* amorphous-phase Ga2O3, O atom (bonded to 3 Ga at 1.86 to 1.90 Å) (the 2nd highest in coupling of 4 such), defect-free quenched configuration #7: r²SCAN (remark: such values missed their lab check; a learned potential made the glass) quadrupole coupling C_Q of ¹⁷O 6.02 MHz, field-gradient asymmetry η 0.22